## Cs2SrSiO4 in P21/m
GGA-PBEsol results
formation enthalpy: -2.51 eV/atom

## NaCo(CO3)2 in R-3
r2SCAN meta-GGA results
formation enthalpy: -1.54 eV/atom

## CdTl2Se2 in P-4m2
r2SCAN+rVV10 results
formation enthalpy: -0.50 eV/atom

## Y2AsO4N3 in P-1
r2SCAN+rVV10 results
formation enthalpy: -2.10 eV/atom

## AlTc3MoB4 in Pmm2
HSE06 hybrid DFT results
formation enthalpy: -0.53 eV/atom

## SnLa2Se4 in I2_12_12_1
r2SCAN+rVV10 results
formation enthalpy: -1.78 eV/atom

## β-SbBr3
r2SCAN+D4 results
formation enthalpy: -0.67 eV/atom
measured: SbBr3 (phase not stated): formation enthalpy = -0.6737 eV/atom (298 K)

## ThLaN2I in I4mm
r2SCAN+rVV10 results
formation enthalpy: -1.93 eV/atom

## AgRh(CO3)2 in P63/m
r2SCAN+D4 results
formation enthalpy: -1.12 eV/atom

## AcThPTe in R3m
r2SCAN meta-GGA results
formation enthalpy: -1.68 eV/atom

## LuHS in P4/nmm
r2SCAN+D4 results
formation enthalpy: -1.66 eV/atom

## PdTe3Se2 in Cm, spin polarisation off
r2SCAN+rVV10 results
formation enthalpy: -0.17 eV/atom